| formula | space group | case | functional | median phonon MFP for thermal transport [nm] | median group velocity of heat-carrying phonons [km/s] | thermal-conductivity-weighted median phonon lifetime [ps] |
|---|---|---|---|---|---|---|
| monoclinic SrCaGaGeN | No. 11 | at 300 K | r²SCAN | 35 | 2.6 | 12 |
| orthorhombic CoPO₄ | No. 62 | at 300 K | r2SCAN+U | 32 | 3.5 | 9.0 |
| monoclinic BaMg₂Si₂O₇ | No. 15 | at 600 K | r²SCAN | 6.2 | 2.9 | 2.1 |
| hexagonal cesium calcium sulfide Cs₆CaS₄ | No. 186 | at 300 K | r2SCAN+rVV10 | 28 | 1.3 | 15 |